First-principles data

Calculations on a sheet of WMoTe2Se2 with PET-MAD-S 1.6 (machine-learned potential) yield a ΔE_mix vs. isostructural 2D WMoTe4 and 2D WMoSe4 of 13.77 meV/atom.